Simulation summary

According to PET-OMat-S (machine-learned potential), SrPtCuZn [No. 160] has a formation energy of -0.50 eV/atom.
At the DFT-PBEsol level, Ba$_{2}$GaAl [No. 160] (biaxially strained by +4.5% in the (0001) plane) (remark: doubtful) shows a mean Fermi velocity of 2.355 10⁵ m/s.
According to DFT-r2SCAN, Na$_{3}$Li$_{3}$TePo$_{2}$ [No. 44] (+0.75% uniaxial deformation along [001]) (remark: without LO-TO splitting) has a highest zone-center phonon frequency of 258 cm-1.
According to MACE-MPA-0 (machine-learned potential), BGe$_{2}$P [No. 122] has a shear modulus (Hill average) of 45.03 GPa, a Young's modulus (Hill average) of 119.4 GPa, an elastic constant C11 of 158.2 GPa, an elastic constant C12 of 94.64 GPa, an elastic constant C13 of 92.66 GPa and an elastic constant C33 of 154.0 GPa.
At the DFT-PBEsol level, BaAg$_{2}$SiS$_{4}$ [No. 23] shows a lowest optical phonon at the zone centre (negative if imaginary) of 33.84 cm⁻¹.
According to HISS, NbNiSi [Imma] has a density of states within about 0.2 eV of the Fermi level of 0.383 states/eV per atom.
At the SCAN level, Cd3SbCl3 [Pm] shows a calculated band gap of 0.62 eV.
According to DFT-PBEsol, InNiSn [No. 216] has a lowest optical phonon at the zone centre (negative if imaginary) of 142.0 cm⁻¹, an electron-phonon coupling constant λ of 0.261 and an electrons' mean free path at 300 K of 17.60 nm.
According to DFT (LDA), YZn2Al2 [Fmmm] has a volume of 17.2 Å³/atom.
At the rev-vdW-DF2 level, HfV$_{2}$S$_{3}$Se$_{3}$ [No. 156] (remark: doubtful: it includes the strain energy of another functional's geometry) shows a formation energy of -1.03 eV/atom.
At the DFT-PBEsol level, InAl2GaAs2Sb2 [Pm] shows a volume of 27.0 Å³/atom.
According to HSE06+D3(BJ), Al$_{4}$SeS$_{3}$H$_{4}$ [No. 1] (remark: doubtful: the cell and its end members may not have kept one structure) has an energy of mixing from AlSeH and AlSH in the P1 structure of 3.370 meV/atom.